According to DFT-r2SCAN, the (01-12) surface of Ba3Er4O9 (R32) has a surface energy of 0.95 J/m².